Relaxed structures from a DFT study of the P vacancy at the P core of the 90° Shockley partial in InP (F-43m)

They can include metastable forms and reference structures, such as a clean host or a free molecule. Learned potentials proposed many of the starting structures, and made any amorphous part.

The defect in the dipole's cell (In288P287, charge +1), relaxed in r2SCAN:
575
Lattice="20.4103 -20.5032 0.021 22.9027 20.5032 -0.0398 0 0 16.707" pbc="T T T"
P 11.406 -10.667 0.018
P 21.136 -7.261 0.002
P 28.303 -7.261 0.003
In 8.954 -6.361 0.016
In 23.545 -6.397 -0.001
In 30.703 -6.433 0.024
P 30.782 -3.865 0.011
P 37.697 -3.938 -0.003
P 8.852 -3.809 0.014
P 23.693 -3.833 -0.006
In 3.967 -2.971 0.007
In 18.928 -2.989 -0.004
P 19.364 -0.454 -0.009
In 1.107 0.429 0.002
In 8.185 0.41 0.033
P 36.877 2.93 -0.007
P 22.071 2.989 -0.01
In 17.372 3.895 -0.004
In 24.482 3.869 -0.012
P 17.44 6.439 0.004
P 24.598 6.426 -0.004
P 31.878 6.363 0.038
In 19.828 7.273 -0.002
In 27.018 7.269 0.002
In 34.305 7.253 -0.008
P 12.664 9.79 -0.018
P 19.851 9.824 0
P 27.05 9.829 -0.005
In 15.06 10.62 0.024
In 29.471 10.692 0.008
P 22.193 13.247 -0.019
P 29.441 13.251 -0.014
In 17.397 14.019 -0.005
In 24.594 14.113 -0.019
P 3.531 -0.437 0.066
In 31.864 3.783 0.112
P 15.013 13.168 0.086
In 14.542 0.591 0.195
In 33.185 -3.092 0.292
P 33.935 -0.62 0.905
In 12.052 0.596 1.463
P 36.009 -0.635 1.743
P 12.753 -3.718 1.927
In 12.673 -6.295 2.029
P 30.049 -0.494 2.006
In 40.846 0.44 2.038
In 25.385 0.451 1.991
P 11.423 3.039 2.012
In 6.755 3.899 2.03
In 13.784 3.94 2.046
In 9.066 7.283 2.029
In 23.227 17.514 2.049
P 22.84 20.056 2.045
P 17.621 -17.514 2.088
In 20.033 -16.65 2.093
P 19.911 -14.096 2.092
P 27.083 -14.057 2.066
In 15.028 -13.266 2.097
In 22.318 -13.24 2.09
P 15.027 -10.687 2.093
P 22.285 -10.683 2.087
P 29.459 -10.677 2.076
In 31.873 -9.902 2.087
In 10.213 -9.759 2.115
In 17.459 -9.825 2.094
In 24.685 -9.819 2.088
P 31.851 -7.363 2.092
P 17.514 -7.258 2.099
P 24.72 -7.262 2.086
P 10.23 -7.175 2.102
In 19.942 -6.406 2.092
In 27.118 -6.414 2.085
P 27.223 -3.851 2.076
P 5.224 -3.811 2.106
P 20.097 -3.844 2.096
In 36.52 -3.149 2.102
In 22.521 -2.968 2.08
In 29.621 -3.037 2.094
In 7.649 -2.908 2.14
In 15.28 -2.929 2.058
P 15.904 -0.442 2.116
P 22.947 -0.426 2.058
In 4.784 0.436 2.13
In 18.277 0.421 2.107
P 4.391 2.98 2.069
P 18.505 2.979 2.082
P 25.706 3 2.063
In 35.543 3.719 2.079
In 20.895 3.848 2.083
In 28.161 3.827 2.073
P 35.503 6.317 2.068
P 21.005 6.407 2.086
P 28.241 6.396 2.082
P 13.84 6.474 2.081
In 30.676 7.243 2.132
In 16.244 7.257 2.093
In 23.399 7.283 2.085
P 16.256 9.804 2.116
P 23.435 9.843 2.083
P 30.701 9.824 2.096
In 18.643 10.659 2.094
In 25.845 10.705 2.082
P 18.592 13.209 2.094
P 25.816 13.263 2.071
In 20.974 14.082 2.076
In 28.232 14.135 2.076
P 20.843 16.634 2.057
In 34.232 -6.547 2.223
P 7.237 -0.373 2.252
P 33.029 2.886 2.251
P 34.172 -4.008 2.411
In 32.353 0.416 2.65
P 12.317 -0.417 3.854
In 28.829 0.431 4.039
In 37.088 0.421 3.992
In 11.647 -2.882 4.088
P 39.567 -0.451 4.058
P 26.441 -0.424 4.136
P 14.92 2.971 4.119
P 36.848 2.965 4.148
P 7.874 3.108 4.141
In 39.288 3.837 4.128
In 10.265 3.94 4.112
P 10.257 6.483 4.119
P 24.44 16.652 4.141
In 19.644 17.511 4.14
P 21.227 -17.519 4.18
In 23.628 -16.658 4.182
P 16.274 -14.107 4.178
P 23.506 -14.105 4.178
In 18.696 -13.247 4.178
In 25.901 -13.249 4.171
P 11.41 -10.679 4.198
P 18.674 -10.687 4.176
P 25.856 -10.696 4.173
In 28.254 -9.87 4.166
In 13.828 -9.767 4.174
In 21.089 -9.831 4.176
P 21.139 -7.271 4.175
P 28.249 -7.326 4.172
P 13.857 -7.183 4.151
In 30.662 -6.594 4.185
In 16.31 -6.366 4.183
In 23.543 -6.4 4.172
In 9.033 -6.231 4.193
P 30.642 -4.069 4.164
P 37.708 -3.912 4.207
P 16.43 -3.803 4.19
P 23.686 -3.842 4.168
P 9.066 -3.628 4.198
In 3.941 -2.982 4.182
In 18.897 -2.968 4.178
In 26.088 -2.975 4.165
P 3.537 -0.444 4.173
P 19.362 -0.435 4.234
In 1.133 0.435 4.15
In 14.714 0.398 4.193
In 21.79 0.434 4.176
P 22.086 2.987 4.164
P 29.352 2.953 4.186
In 17.307 3.825 4.161
In 24.498 3.86 4.154
P 17.407 6.385 4.18
P 24.614 6.425 4.165
P 31.875 6.354 4.245
In 19.799 7.24 4.171
In 34.308 7.237 4.164
In 12.654 7.287 4.169
In 27.034 7.284 4.165
P 12.657 9.827 4.178
P 19.837 9.797 4.181
P 27.077 9.852 4.164
In 15.069 10.609 4.22
In 22.221 10.68 4.19
In 29.5 10.74 4.175
P 22.184 13.231 4.167
P 29.51 13.318 4.158
In 17.399 14.037 4.19
In 24.583 14.102 4.154
In 31.848 3.774 4.335
P 15.034 13.148 4.268
In 8.359 0.591 4.381
In 32.928 -3.128 4.488
P 32.254 -0.636 5.127
In 10.844 0.589 5.653
P 30.175 -0.631 5.948
P 36.123 -0.506 6.137
In 40.818 0.432 6.145
In 29.584 -3.126 6.238
P 11.43 3.038 6.176
In 20.883 3.836 6.244
In 13.82 3.855 6.222
In 28.127 3.859 6.249
P 13.836 6.414 6.239
In 9.065 7.277 6.22
In 23.397 7.266 6.244
In 25.842 10.691 6.242
P 25.804 13.246 6.241
In 28.219 14.113 6.235
P 20.843 16.627 6.236
In 23.221 17.524 6.224
P 22.847 20.07 6.192
P 17.598 -17.52 6.26
In 20.018 -16.661 6.266
P 19.901 -14.104 6.269
P 27.081 -14.065 6.274
In 22.31 -13.25 6.267
In 15.072 -13.223 6.267
P 15.049 -10.657 6.256
P 22.277 -10.691 6.266
P 29.452 -10.678 6.259
In 31.856 -9.879 6.287
In 10.206 -9.765 6.287
In 17.478 -9.814 6.263
In 24.677 -9.828 6.258
P 17.528 -7.255 6.256
P 24.706 -7.273 6.263
P 31.845 -7.338 6.298
P 10.227 -7.18 6.279
In 19.953 -6.403 6.262
In 27.108 -6.447 6.264
In 12.671 -6.299 6.264
P 27.19 -3.891 6.261
P 5.202 -3.841 6.261
P 20.105 -3.846 6.256
P 12.739 -3.716 6.27
In 36.506 -3.053 6.275
In 22.527 -2.974 6.259
In 7.615 -2.917 6.262
In 15.247 -2.914 6.3
P 6.99 -0.432 6.314
P 22.954 -0.431 6.264
In 4.622 0.427 6.297
In 18.118 0.427 6.306
In 25.354 0.479 6.254
P 4.38 2.983 6.257
P 18.482 2.974 6.254
P 25.679 3.033 6.268
In 35.638 3.842 6.278
In 6.755 3.887 6.258
P 20.999 6.398 6.258
P 28.228 6.42 6.265
P 35.555 6.402 6.253
In 16.229 7.242 6.269
In 30.663 7.268 6.31
P 16.271 9.792 6.31
P 23.437 9.824 6.308
P 30.679 9.842 6.28
In 18.668 10.648 6.277
P 18.599 13.193 6.275
In 20.982 14.061 6.261
In 34.236 -6.532 6.367
P 15.658 -0.377 6.416
P 33.218 2.939 6.431
P 34.19 -3.989 6.486
In 33.844 0.462 6.822
P 10.57 -0.437 8.03
In 29.131 0.435 8.191
In 37.361 0.401 8.169
In 25.893 -13.201 8.346
P 25.873 -10.651 8.349
In 28.278 -9.819 8.345
P 13.892 -7.23 8.328
In 16.335 -6.395 8.35
P 16.484 -3.841 8.345
P 23.695 -3.834 8.349
In 26.1 -2.955 8.343
In 11.269 -2.903 8.261
P 39.747 -0.46 8.279
P 19.364 -0.448 8.345
P 26.642 -0.423 8.261
In 21.766 0.442 8.331
P 36.877 2.933 8.345
P 7.931 2.979 8.323
P 22.07 3 8.342
P 29.392 2.978 8.311
P 15.001 3.105 8.335
In 10.29 3.893 8.275
In 17.375 3.896 8.346
In 39.291 3.852 8.323
P 10.252 6.441 8.301
In 12.653 7.246 8.325
In 19.822 7.275 8.341
In 34.309 7.251 8.346
P 12.652 9.789 8.338
P 29.433 13.249 8.336
In 24.585 14.115 8.319
P 24.452 16.663 8.314
In 19.638 17.489 8.32
P 21.215 -17.523 8.356
In 23.613 -16.657 8.361
P 16.279 -14.093 8.36
P 23.509 -14.098 8.356
In 18.701 -13.238 8.36
P 11.411 -10.669 8.376
P 18.673 -10.677 8.357
In 13.841 -9.799 8.352
In 21.09 -9.823 8.355
P 21.137 -7.261 8.355
P 28.302 -7.263 8.354
In 8.952 -6.364 8.37
In 23.546 -6.398 8.353
In 30.702 -6.433 8.375
P 30.782 -3.865 8.362
P 37.693 -3.933 8.353
P 8.847 -3.812 8.367
In 3.963 -2.977 8.356
In 18.929 -2.985 8.351
P 3.529 -0.443 8.418
In 1.105 0.427 8.354
In 8.18 0.404 8.389
In 24.473 3.889 8.361
P 17.438 6.441 8.359
P 31.883 6.36 8.392
P 24.585 6.474 8.367
In 27.025 7.262 8.358
P 19.885 9.824 8.391
P 27.009 9.825 8.358
In 15.043 10.624 8.384
In 29.458 10.693 8.377
P 15.005 13.172 8.442
P 22.204 13.204 8.372
In 17.387 14.025 8.353
In 14.543 0.592 8.548
In 31.869 3.78 8.467
In 22.299 10.642 8.463
In 33.184 -3.09 8.643
P 33.933 -0.618 9.256
In 12.053 0.595 9.815
P 36.006 -0.631 10.096
P 12.754 -3.718 10.28
In 25.386 0.452 10.344
P 17.622 -17.51 10.442
In 20.034 -16.649 10.447
P 19.911 -14.095 10.445
P 27.08 -14.06 10.419
In 22.318 -13.24 10.444
P 15.033 -10.687 10.446
P 22.285 -10.683 10.441
P 29.45 -10.679 10.43
In 31.86 -9.901 10.441
In 17.463 -9.824 10.448
In 24.685 -9.82 10.441
P 31.843 -7.362 10.446
P 24.72 -7.264 10.439
In 19.943 -6.404 10.445
In 27.119 -6.419 10.438
In 12.675 -6.295 10.382
P 27.226 -3.858 10.429
P 20.099 -3.842 10.45
In 22.522 -2.967 10.433
In 29.623 -3.04 10.447
In 15.283 -2.925 10.411
P 30.053 -0.498 10.359
P 22.948 -0.422 10.411
In 40.845 0.446 10.392
P 4.389 2.977 10.423
P 11.424 3.038 10.366
P 18.516 2.997 10.436
P 25.71 3.007 10.416
In 35.546 3.719 10.433
In 28.17 3.823 10.426
In 6.753 3.897 10.384
In 13.785 3.939 10.4
In 20.912 3.863 10.437
P 35.507 6.316 10.422
P 21.011 6.448 10.44
P 28.246 6.392 10.436
P 13.838 6.474 10.434
In 9.063 7.281 10.382
In 16.24 7.259 10.447
In 23.386 7.363 10.442
P 30.698 9.818 10.45
In 18.627 10.661 10.447
In 25.806 10.705 10.432
P 18.586 13.211 10.448
P 25.778 13.252 10.424
In 20.968 14.088 10.429
In 28.228 14.114 10.43
P 20.839 16.637 10.411
In 23.223 17.514 10.402
P 22.839 20.056 10.399
In 15.031 -13.266 10.451
In 10.214 -9.76 10.469
P 17.516 -7.257 10.452
P 10.229 -7.176 10.455
P 5.207 -3.83 10.459
In 36.513 -3.143 10.456
In 7.639 -2.922 10.493
P 15.909 -0.436 10.469
In 4.778 0.432 10.484
In 18.282 0.432 10.46
In 30.683 7.236 10.486
P 16.246 9.804 10.469
In 34.222 -6.542 10.577
P 7.228 -0.384 10.605
P 33.034 2.883 10.605
P 34.166 -4.003 10.764
In 32.355 0.414 11.005
P 12.319 -0.418 12.206
In 37.085 0.424 12.346
In 11.646 -2.884 12.44
P 39.565 -0.444 12.41
In 28.832 0.428 12.391
In 22.283 10.623 12.407
P 21.226 -17.52 12.534
In 23.627 -16.659 12.536
P 16.275 -14.106 12.533
P 23.505 -14.106 12.532
In 25.9 -13.25 12.525
In 18.697 -13.247 12.532
P 11.415 -10.68 12.547
P 18.675 -10.687 12.53
P 25.854 -10.697 12.528
In 28.251 -9.871 12.523
In 13.832 -9.767 12.525
In 21.09 -9.831 12.529
P 21.14 -7.271 12.528
P 28.247 -7.328 12.528
P 13.859 -7.183 12.504
In 30.66 -6.595 12.542
In 16.311 -6.364 12.535
In 23.544 -6.402 12.525
In 9.033 -6.234 12.546
P 30.641 -4.07 12.52
P 16.431 -3.8 12.542
P 23.687 -3.843 12.52
In 3.938 -2.988 12.541
In 18.898 -2.964 12.53
In 26.09 -2.981 12.515
P 3.534 -0.449 12.528
P 26.445 -0.43 12.482
In 1.131 0.434 12.505
In 14.716 0.398 12.546
In 21.791 0.437 12.528
P 29.358 2.949 12.538
P 14.923 2.972 12.472
P 22.085 2.997 12.52
P 36.849 2.967 12.503
P 7.873 3.102 12.493
In 17.309 3.826 12.518
In 39.288 3.838 12.484
In 10.263 3.937 12.464
In 24.49 3.878 12.489
P 17.405 6.387 12.533
P 10.254 6.48 12.472
P 24.603 6.471 12.502
In 19.792 7.242 12.534
In 34.312 7.236 12.517
In 12.65 7.286 12.522
In 27.04 7.278 12.517
P 12.644 9.826 12.528
P 19.87 9.796 12.498
P 27.035 9.847 12.505
In 29.488 10.741 12.513
P 22.196 13.186 12.482
P 29.501 13.315 12.514
In 17.389 14.043 12.539
In 24.574 14.103 12.523
P 24.434 16.649 12.495
In 19.638 17.521 12.488
P 37.703 -3.907 12.558
P 9.062 -3.631 12.551
P 19.363 -0.43 12.587
P 31.88 6.351 12.598
In 15.051 10.612 12.567
P 15.026 13.151 12.619
In 8.357 0.584 12.732
In 31.853 3.77 12.688
In 32.927 -3.127 12.845
P 32.255 -0.636 13.483
In 10.844 0.588 14.003
P 30.175 -0.63 14.303
P 36.122 -0.506 14.491
In 40.817 0.432 14.5
P 11.43 3.037 14.527
P 22.846 20.07 14.547
P 17.598 -17.52 14.615
In 20.018 -16.661 14.62
P 19.901 -14.104 14.623
P 27.081 -14.065 14.627
In 22.31 -13.25 14.621
In 15.072 -13.223 14.622
P 15.049 -10.657 14.609
P 22.277 -10.691 14.621
P 29.452 -10.678 14.615
In 31.856 -9.879 14.643
In 10.206 -9.765 14.629
In 17.478 -9.814 14.617
In 24.677 -9.828 14.613
P 17.528 -7.255 14.609
P 24.706 -7.273 14.617
P 10.227 -7.18 14.631
In 19.953 -6.403 14.614
In 27.108 -6.447 14.619
In 12.671 -6.299 14.616
P 27.19 -3.89 14.616
P 5.202 -3.841 14.617
P 20.105 -3.846 14.607
P 12.74 -3.716 14.622
In 29.584 -3.126 14.594
In 36.506 -3.053 14.63
In 22.527 -2.974 14.609
In 7.615 -2.917 14.618
P 22.954 -0.431 14.614
In 4.622 0.427 14.65
In 25.354 0.478 14.592
P 4.38 2.983 14.61
P 18.482 2.974 14.61
P 25.68 3.033 14.595
In 20.883 3.836 14.608
In 35.638 3.842 14.633
In 6.755 3.887 14.609
In 13.82 3.855 14.575
In 28.127 3.859 14.596
P 13.835 6.413 14.591
P 20.998 6.398 14.613
P 28.228 6.42 14.615
P 35.555 6.402 14.608
In 16.228 7.241 14.625
In 9.065 7.277 14.574
In 23.396 7.266 14.615
P 16.27 9.791 14.638
P 23.438 9.824 14.557
P 30.679 9.842 14.614
In 18.667 10.647 14.609
In 25.843 10.69 14.615
P 18.599 13.193 14.611
P 25.804 13.245 14.599
In 20.982 14.059 14.589
In 28.219 14.113 14.599
P 20.843 16.625 14.567
In 23.221 17.524 14.583
P 31.845 -7.338 14.654
In 34.236 -6.533 14.723
In 15.247 -2.914 14.653
P 6.99 -0.432 14.669
In 18.118 0.427 14.663
In 30.663 7.269 14.658
P 34.19 -3.989 14.841
P 15.658 -0.377 14.77
P 33.218 2.938 14.788
In 33.844 0.461 15.18
P 10.573 -0.435 16.38
In 29.127 0.439 16.544
In 37.363 0.397 16.523
In 11.271 -2.901 16.613
P 39.749 -0.468 16.63
P 26.637 -0.417 16.608
In 10.292 3.894 16.628
P 21.216 -17.522 16.71
In 23.614 -16.656 16.714
P 16.278 -14.093 16.715
P 23.51 -14.097 16.71
In 18.7 -13.238 16.714
In 25.894 -13.2 16.7
P 18.672 -10.677 16.711
P 25.875 -10.65 16.704
In 13.837 -9.8 16.703
In 21.088 -9.823 16.709
In 28.28 -9.818 16.702
P 13.891 -7.231 16.68
In 16.333 -6.397 16.702
P 16.483 -3.843 16.698
In 26.098 -2.95 16.694
In 21.765 0.438 16.683
P 7.932 2.984 16.675
P 29.387 2.982 16.664
P 14.998 3.104 16.688
In 39.291 3.851 16.679
P 10.255 6.443 16.654
In 12.656 7.247 16.679
In 22.235 10.696 16.679
P 24.458 16.664 16.668
In 19.645 17.477 16.668
